Simulation summary

When the 6-cation-layer rutile (P42/mnm) TiO$_2$(101) slab in vacuum (2×1 surface cell of 50 Å², each face with 1 units of 3 O exchanged for 2 N) is calculated with r2SCAN+rVV10 (remark: not checked against measurements), the average bond length of μ4-N in the interior of the film is 2.02 Å and the Bader charge of interior N coordinated by 4 cations, averaged is -1.49 e.